Computed values

diamond cubic Si in Fd-3m, As on Si's site next to Zn on Si's site, charge 0, spin 1/2, about Cs symmetry, nucleus: Si with 3 Si at 2.33 to 2.36 Å and 1 Zn at 2.41 Å, with the most spin, mean of 2 alike
functional: DD-PBE0 on HSE06 geometries
remark: the isotropic part lacks core polarization
isotropic hyperfine constant a(²⁹Si): -53.8 MHz
anisotropic ²⁹Si hyperfine constant b (A∥ = a + 2b): -19.2 MHz